Computed values

BiSe2 (C2/m, No. 12) by r2SCAN+rVV10 → shear modulus 16 GPa, Young's modulus 40 GPa
Cu2Ga3 (P4/mmm) by r2SCAN → shear modulus 32.1 GPa, Young's modulus 87.1 GPa
BaZr(BO3)2 (R-3c) by r2SCAN+rVV10 → shear modulus 35 GPa, Young's modulus 94 GPa
PbGa6ZnAs8 (F-43m, No. 216) by r2SCAN → shear modulus 41 GPa, Young's modulus 102 GPa
CoAc2N2 (I4/mmm, No. 139) by PBEsol → shear modulus 51 GPa, Young's modulus 133 GPa
TiCrCaSrO6 (P42/n, No. 86) by r2SCAN+U → shear modulus 111 GPa, Young's modulus 280 GPa
Cr2P2O7 (C2/m, No. 12) by r2SCAN+U → shear modulus 46 GPa, Young's modulus 118 GPa
spinel V2CuS4 by PBEsol → shear modulus 36 GPa, Young's modulus 97 GPa
NiBe2 (P4/mmm) by r2SCAN → shear modulus 126 GPa, Young's modulus 303 GPa
ZrAl2O5 (Cmcm, No. 63) by r2SCAN → shear modulus 120 GPa, Young's modulus 300 GPa
B4C (Cc, No. 9) by r2SCAN → shear modulus 210 GPa, Young's modulus 491 GPa [expt.: B4C (R-3m): shear modulus 186.5 GPa (298 K, average of two sources); B4C (rhombohedral, R-3m): Young's modulus 450 GPa (293 K)]
VSrF4 (Cmc21, No. 36) by r2SCAN+U → shear modulus 25 GPa, Young's modulus 67 GPa
Co2As2O5 (P-1, No. 2) by r2SCAN+U → shear modulus 28 GPa, Young's modulus 69 GPa
Mn4CoGe (Cmmm) by r2SCAN → shear modulus 66 GPa, Young's modulus 164 GPa
RbSbO3 (Pn-3, No. 201) by r2SCAN → shear modulus 55 GPa, Young's modulus 138 GPa
ordered LaSb0.75As0.25 (Pm-3m, No. 221) by r2SCAN+rVV10 → shear modulus 36 GPa, Young's modulus 89 GPa
ZrPS4Cl (P-1, No. 2) by r2SCAN+rVV10 → shear modulus 10 GPa, Young's modulus 26 GPa
Cr5LiSi8O24 (P-1, No. 2) by r2SCAN+U+rVV10 → shear modulus 33 GPa, Young's modulus 83 GPa
Mn2TcO6 (P-31m) by r2SCAN → shear modulus 140 GPa, Young's modulus 355 GPa
AlPO4 (Imma, No. 74) by r2SCAN → shear modulus 96 GPa, Young's modulus 245 GPa [expt.: AlPO4 (berlinite, P3121): shear modulus 33 GPa (298 K, isotropic average, constant electric field)]
VSCl (F-43m, No. 216) by r2SCAN+rVV10 → shear modulus 31 GPa, Young's modulus 77 GPa
AgZr2B3 (R-3m, No. 166) by r2SCAN → shear modulus 92.6 GPa, Young's modulus 233 GPa
V2O5 (C2/m, No. 12) by r2SCAN+U+rVV10 → shear modulus 30 GPa, Young's modulus 78 GPa
Cu3Mn2BaGeAs2 (P4mm, No. 99) by r2SCAN → shear modulus 26 GPa, Young's modulus 69 GPa
Al3CoCr4 (P4/mmm, No. 123) by r2SCAN → shear modulus 113 GPa, Young's modulus 258 GPa
V2CoO4 (I41/amd, No. 141) by r2SCAN+U → shear modulus 67 GPa, Young's modulus 181 GPa
FeMnB (P4/mbm, No. 127) by r2SCAN → shear modulus 155 GPa, Young's modulus 359 GPa
Be13Si3B6C2 (P-4m2, No. 115) by r2SCAN → shear modulus 195 GPa, Young's modulus 425 GPa
Be4SiN4 (P63mc, No. 186) by r2SCAN → shear modulus 172 GPa, Young's modulus 412 GPa
BeFeSi (I4mm, No. 107) by r2SCAN → shear modulus 189.5 GPa, Young's modulus 440 GPa
CaMnO3 (Pnma) by r2SCAN+U → shear modulus 114 GPa, Young's modulus 287 GPa
RuCoFe2Sc2 (C2/m, No. 12) by r2SCAN → shear modulus 64 GPa, Young's modulus 166 GPa